Simulation summary

Within HSE06 on r²SCAN geometries, an In atom (bonded to 6 O; 3.32 Å from the defect) at an O vacancy with one H 4.4 Å away (charge +1; as H on metal; the missing O was bonded to 1 In and 2 Ga; the metals nearest to the vacant site are Ga at 2.1 Å, Ga at 2.5 Å, In at 2.7 Å, In at 3.1 Å and Ga at 3.2 Å) in In-Ga-O in the amorphous phase (In:Ga at. ratio 2:1) (remark: such values missed their lab check, which had only other elements; a learned potential made the glass) is found to have a quadrupole coupling C_Q of ¹¹⁵In of -240 MHz.

An In atom (with a share of the trapped electrons; neighbours O at 2.09, 2.14, 2.31 and 2.47 Å; nearest metal Ga at 2.91 Å; 2.96 Å from the defect) at interstitial H (charge -1; as a hydroxyl; nearest metals Ga at 2.4 Å, In at 2.4 Å, Ga at 2.5 Å, Zn at 2.6 Å and Ga at 2.7 Å) in amorphous 1:4:1 indium-gallium-zinc oxide was studied in LAK on r²SCAN geometries (remark: such values missed their lab check, which had only other elements; a learned potential made the glass; metals trap two of the electrons, and in HSE06 such forms are almost never as stable as charge +1), where its quadrupole coupling C_Q of ¹¹⁵In equals 236 MHz and its field-gradient asymmetry η equals 0.47.

Within r²SCAN, an In atom (bonded to 6 O; 3.47 Å from the defect) at interstitial H (charge -1; as H on metal; nearest metals In at 1.8 Å, In at 2.0 Å, Zn at 2.9 Å, Zn at 3.1 Å and In at 3.4 Å) in In-Zn-O in the amorphous phase (In:Zn at. ratio 2:1) (remark: such values missed their lab check, which had only other elements; a learned potential made the glass; usually not the lowest form at this charge; the sign means little, as η is near 1) is found to have a quadrupole coupling C_Q of ¹¹⁵In of -215 MHz and a field-gradient asymmetry η of 0.99.

An In atom (bonded to 6 O at 2.07 to 2.48 Å) in amorphous 2:1:3 indium-gallium-zinc oxide (sample 5, generated by quenching, no defect introduced) was studied in LAK on r²SCAN geometries (remark: such values missed their lab check, which had only other elements; a learned potential made the glass), where its quadrupole coupling C_Q of ¹¹⁵In equals 180 MHz.

Within r²SCAN, an In atom (bonded to 5 O; 3.94 Å from the defect) at interstitial H (charge +1; as a hydroxyl; nearest metals Ga at 2.3 Å, Ga at 2.4 Å, In at 2.8 Å, Ga at 3.0 Å and Ga at 3.0 Å) in amorphous In-Ga oxide (In:Ga = 1:2) (remark: such values missed their lab check, which had only other elements; a learned potential made the glass; the sign means little, as η is near 1) is found to have a quadrupole coupling C_Q of ¹¹⁵In of -263 MHz and a field-gradient asymmetry η of 0.97.

An In atom (bonded to 6 O at 2.11 to 2.47 Å) in amorphous 4:1:1 indium-gallium-zinc oxide (sample 7, generated by quenching, no defect introduced) was studied in LAK on r²SCAN geometries (remark: such values missed their lab check, which had only other elements; a learned potential made the glass), where its quadrupole coupling C_Q of ¹¹⁵In equals 169 MHz.

An In atom (bonded to 6 O; 3.06 Å from the defect) at interstitial H (charge -1; as a hydroxyl; nearest metals Ga at 2.6 Å, In at 2.7 Å, In at 2.9 Å, In at 2.9 Å and Ga at 2.9 Å) in In-Ga-O in the amorphous phase (In:Ga at. ratio 1:1) was studied in HSE06 on r²SCAN geometries (remark: such values missed their lab check, which had only other elements; a learned potential made the glass; metals trap two of the electrons, and in HSE06 such forms are almost never as stable as charge +1), where its quadrupole coupling C_Q of ¹¹⁵In equals -167 MHz.

Within HSE06 on r²SCAN geometries, an In atom (bonded to 5 O; 3.27 Å from the defect) at an O vacancy (charge +2; the missing O was bonded to 1 In, 2 Ga and 1 Zn; nearest metals In at 2.3 Å, Zn at 2.4 Å, Ga at 2.6 Å, Ga at 2.7 Å and Ga at 3.1 Å) in amorphous 3:2:1 indium-gallium-zinc oxide (remark: such values missed their lab check, which had only other elements; a learned potential made the glass) is found to have a quadrupole coupling C_Q of ¹¹⁵In of 302 MHz.